First-principles data

One impact of a neutral 25 eV Xe atom on CH$_{3}$-functionalized amorphous SiO$_{2}$ (4.1 Si-CH$_{3}$ per nm²) (incident along the normal, on a line that passes 0.98 Å from H 1.2 Å above the top and 1.54 Å from H 1.4 Å above the top, slab at 0 K) was studied in r2SCAN molecular dynamics (remark: the total energy wasn't well conserved; one trajectory, not a mean; a learned potential made the glass), where its highest recoil energy among the slab's oxygen atoms equals 0.71 eV, its highest recoil energy among the slab's silicon atoms equals 1.33 eV, its highest recoil energy among the slab's carbon atoms equals 1.68 eV and its highest recoil energy among the slab's hydrogen atoms equals 0.44 eV.